| formula | space group | method | remark | net moment [μB/atom] |
|---|---|---|---|---|
| monoclinic Li$_4$Ni$_3$Ti$_3$Sb$_2$O$_{16}$ | C2, No. 5 | r²SCAN+U | - | 0.00 |
| orthorhombic InTe$_2$ | Cmcm, No. 63 | r²SCAN+rVV10 | - | 0.00 |
| orthorhombic BaSi (barium monosilicide) | Cmcm, No. 63 | optB86b-vdW | - | 0.00 |
| Zr2WSi2 | P4/mbm | r2SCAN meta-GGA | - | 0.00 |
| tetragonal CdSiP$_2$ (cadmium silicon phosphide) | I-42d, No. 122 | HSE06+D3 | - | 0.00 |
| tetragonal CrNi$_9$Ge$_2$ | P4/mmm, No. 123 | r2SCAN meta-GGA | the magnetic order is undecided | 0.16 |
| orthorhombic CdGa$_4$Sb$_4$Se | Imm2, No. 44 | rev-vdW-DF2 | - | 0.00 |
| orthorhombic ThTc$_2$Al$_{10}$ | Cmcm, No. 63 | r2SCAN meta-GGA | - | 0.00 |
| trigonal DyTiSbO$_6$ | P312, No. 149 | r²SCAN0 | 4f moments left out | 0.00 |
| trigonal HgAsP | P3m1, No. 156 | optB86b-vdW | - | 0.00 |
| cubic HoTe (holmium monotelluride) | Pm-3m, No. 221 | r²SCAN+rVV10 | 4f moments left out | 0.36 |
| 2H-YCuO$_2$ | P6$_3$/mmc, No. 194 | r²SCANh | - | 0.00 |
| orthorhombic Zr$_2$CuSi$_4$ | Cmcm, No. 63 | r2SCAN meta-GGA | - | 0.00 |
| monoclinic Sc$_4$ZrO | C2/c, No. 15 | r2SCAN meta-GGA | the magnetic order is undecided | 0.00 |
| PdAg4 | C2/m | r2SCAN meta-GGA | - | 0.00 |
| RbFeTi3O8 | Cm | r²SCAN+U | - | 0.00 |
| hexagonal Er$_2$SnC | P6$_3$/mmc, No. 194 | r2SCAN meta-GGA | 4f moments left out | 0.00 |
| hexagonal ZrAl$_3$C$_3$ | P6$_3$/mmc, No. 194 | r2SCAN meta-GGA | - | 0.00 |
| orthorhombic Hf$_2$Sn | Pnma, No. 62 | r²SCAN+rVV10 | - | 0.00 |
| CeCdV2O8 | I-4m2 | r²SCAN+U | - | 0.00 |
| orthorhombic SrLu$_2$O$_4$ (strontium lutetium oxide) | Cmcm, No. 63 | r2SCAN meta-GGA | - | 0.00 |
| orthorhombic Ti$_3$Sn$_7$O$_{20}$ | Cmmm, No. 65 | r²SCAN+rVV10 | - | 0.00 |
| orthorhombic SrW$_2$O$_6$ | Pnma, No. 62 | r²SCANh | - | 0.11 |
| tetragonal ordered Zr$_{0.75}$Ti$_{0.25}$O$_2$ | I-42m, No. 121 | HSE06 hybrid DFT | - | 0.00 |